Simulation summary

MgZnSe2 in R-3m, -3.6% uniaxial strain along [0001], other dimensions held
functional: r2SCAN+rVV10
calculated band gap: 0.81 eV

GaAs, at 6 GPa
functional: GW (G₀W₀@PBE)
calculated direct gap E_g,dir: 1.647 eV
experimental value: GaAs (cubic, F-43m) at ambient pressure: band gap = 1.35 eV